Simulation summary

TiBr4···CH3SH precursor complex on the gas-phase protolysis pathway to Ti(CH3S)Br3 + HBr, singlet
functional: ωB97X-D3(BJ)
r(H–Br) for the bond made in the reaction: 3.24 angstrom
bond order (Mayer) of the H–Br bond formed on going from reactants to products: 0.00